First-principles data

At the r2SCAN on HSE06 geometries level, a W dopant on a Hf site (W_Hf) in hafnium zirconate (space group No. 7) (polar orthorhombic phase, Hf and Zr in alternate (001) planes, charge -2, spin 1, about C1 symmetry, nucleus: Zr with 7 O at 2.06 to 2.33 Å and 1 W at 2.87 Å, 2.87 Å from the atom with the most spin) (remark: hardly checked against measurements for such a metal; this charge is never the stable one; the isotropic part is numerically unsure by about 3 MHz; the isotropic part lacks core polarization; in a test radical the isotropic part was over 25% off the all-electron value) shows a ⁹¹Zr Fermi contact term A_iso of 3.27 MHz.
According to PBEsol on HSE06 geometries, a Ca–Cl defect pair (Ca_Zr–Cl_O) in m-zirconium oxide (charge -2, spin 1/2, on the O site with 3 Zr at a mean 2.09 Å, about C1 symmetry, nucleus: Zr with 6 O at 2.05 to 2.29 Å and 1 Cl at 2.47 Å, with the most spin) (remark: hardly checked against measurements for such a metal; much of the isotropic part may be the PAW potential's error; the isotropic part is numerically unsure by about 3 MHz; the orbital term is left out, and may be large; the isotropic part lacks core polarization) has a ⁹¹Zr Fermi contact term A_iso of 29.1 MHz.